First-principles data

Calculations on pentamolybdenum trisilicide (I4/mcm) (W₅Si₃ prototype, fully relaxed shear in the (110)[11̄1] slip system) with DFT (PBEsol) (remark: not checked against measurements) yield a γ_eng at τ_peak of 23.3 %.

With r2SCAN meta-GGA, we obtain for the C-Ga pair (CO–GaHf) in ordered Hf₀.₅Zr₀.₅O₂ (Pc) (polar orthorhombic phase, Hf and Zr in alternate (001) planes, charge +3, at a 3-fold site of O, C1 symmetry, atom: the defect's C, with 3 O, 1 Ga, 1 Hf and 1 Zr as neighbours) (remark: the structure may be metastable in r2SCAN) a largest principal self-force constant with all other atoms frozen of 47.5 eV/Å², an on-site force constant along the intermediate principal axis (all other atoms fixed) of 29.1 eV/Å² and an on-site IFC (softest axis, other atoms fixed) of 25.4 eV/Å².

With r2SCAN+rVV10, we obtain for a single W adatom on Ta(110) with Ir in a quarter of its top layer (remark: this method missed its lab check on metal adatoms; the added element's arrangement is assumed) an Ead, free-atom reference (negative for exothermic adsorption) of -6.601 eV.

Calculations on the reactant adduct in the vapor-phase ligand-exchange step Nb(CH₃)₃Cl₂ + BH₃ → NbH(CH₃)₂Cl₂ + BH₂CH₃ (singlet spin state) with PBE0-D3(BJ)//ωB97X-D3(BJ) (remark: not checked against measurements) yield an enthalpy relative to the separated reactants at 298 K of -98.2 kJ mol⁻¹.